Simulation summary

| Formula | Symmetry | Case | Functional | Result |
|---|---|---|---|---|
| CdPo | F-43m | (110) surface | r2SCAN+rVV10 | ionization potential (IP) 5.05 eV |
| ScBi$_3$Se$_6$ | R$\bar{3}$ | - | r2SCAN+rVV10 | volume 29.6 Å^3/atom |